DFT results

According to r2SCAN+rVV10, P63/mmc MoS2(0001) on R-3c RhF3(01-12) has an interfacial work of separation of 0.326 J/m², a shortest interatomic distance across the interface of 2.72 angstrom and an interface dipole (ID) of -1.92 eV. At the r2SCAN+rVV10 level, the hexagonal Li3P(0001)/monoclinic YNbO4(010) interface shows an interfacial work of separation of 0.578 J/m², a shortest interatomic distance across the interface of 1.91 angstrom and an interface dipole (ID) of -0.669 eV. At the r2SCAN+rVV10 level, the bcc Na(111)/C40 TaGe2(0001) interface, coincidence cell 3 shows an interfacial work of separation of 1.04 J/m², a shortest interatomic distance across the interface of 2.85 angstrom and a contact potential Vc of -1.87 eV. According to r2SCAN+rVV10, the D03 Fe3Si(110)/perovskite GdGaO3(001) interface (remark: this method failed a lab check: work of separation) has an interfacial work of separation of 1.62 J/m². At the r2SCAN+rVV10 level, the cubic BaMoO3(110)/cubic InP(110) interface (remark: this method failed a lab check: work of separation) shows an interfacial work of separation of 1.30 J/m². At the r2SCAN+rVV10 level, the cubic ZrO2(111)/TiO2(100) (P42/mnm) interface shows an interfacial work of separation of 1.50 J/m², a shortest interatomic distance across the interface of 1.80 angstrom and an interface dipole (ID) of -0.720 eV. At the r2SCAN+rVV10 level, the rhombohedral Zr3O(0001)/γ′-Cu3Al(001) interface shows an interfacial work of separation of 3.65 J/m², a shortest interatomic distance across the interface of 2.52 angstrom and a contact potential Vc of -0.505 eV. At the r2SCAN+rVV10 level, the orthorhombic LaCrO3(100)/tetragonal AlGaAs2(112) [zincblende (110)] interface shows an interfacial work of separation of 1.71 J/m², a shortest interatomic distance across the interface of 1.80 angstrom and an interface dipole (ID) of -1.82 eV. According to r2SCAN+rVV10, W(110) on VC(001) (rock salt structure) has an interfacial work of separation of 4.37 J/m², an interfacial work of adhesion (bounded above by 2γ of the metal) of 4.37 J/m², a contact angle (CA) of 83.2 degrees and a vertical distance across the interface of 1.47 angstrom. At the r2SCAN+rVV10 level, Pt(111)/SrHfO3(001) (remark: this method failed a lab check: a work of adhesion's change between two substrates) shows an interfacial work of separation of 1.44 J/m², an interfacial work of adhesion (bounded above by 2γ of the metal) of 1.44 J/m² and a contact angle (CA) of 108 degrees. At the r2SCAN+rVV10 level, Fm-3m Pd(111) on P-31m Ta2N(10-10), fit 2 shows an interfacial work of separation of 4.65 J/m², a shortest interatomic distance across the interface of 2.23 angstrom and a contact potential Vc of 1.09 eV. At the r2SCAN+rVV10 level, the antiperovskite Ti3AlN(111)/rhombohedral MgPdF6(0001) interface (remark: this method failed a lab check: work of separation) shows an interfacial work of separation of 6.90 J/m². According to r2SCAN+rVV10, the monoclinic TaTe2(20-1)/tetragonal Hf3Si2(110) interface has an interfacial work of separation of 2.44 J/m², a shortest interatomic distance across the interface of 2.77 angstrom and a contact potential Vc of 0.732 eV. According to r2SCAN+rVV10, the tetragonal LaCuOS(102)/tetragonal InGaP2(100) [zincblende (110)] interface has an interfacial work of separation of 0.951 J/m², a shortest interatomic distance across the interface of 2.20 angstrom and an interface dipole (ID) of -0.938 eV. At the r2SCAN+rVV10 level, the monoclinic TaAs2(20-1)/monoclinic NbAs2(10-1) interface, coincidence cell 4 shows an interfacial work of separation of 1.40 J/m², a shortest interatomic distance across the interface of 2.43 angstrom and a contact potential Vc of 0.0351 eV. At the r2SCAN+rVV10 level, the 1T-PdTe2(0001)/trigonal BaZnO2(0001) interface, coincidence cell 2 (remark: this method failed a lab check: work of separation) shows an interfacial work of separation of 0.799 J/m².